First-principles data

Crystal & Case & Theory & Remark & Breaking Mo-Cl bond distance at the TS [Å] & Magnitude of the imaginary vibrational wavenumber at the saddle point, slab kept rigid [1/cm] & Total net Bader charge of the adsorbed species in the TS geometry [e] & ZPE(TS) − ZPE(reactant state) [eV] \\
\hline
elementary step MoCl$_{5}$* → MoCl$_{4}$* + Cl* on the Si termination of tetragonal MoSi$_{2}$(112) at 5.6 nm⁻² I precoverage & slab area 1.24 × 10⁻¹⁴ cm² per cell & rev-vdW-DF2 & the surface itself rearranges; the layer rearranges into a higher form than its reference, and a lower one may exist; the search may have missed a lower arrangement of the layer & 3.80 & 17 & -0.83 & 0.00 \\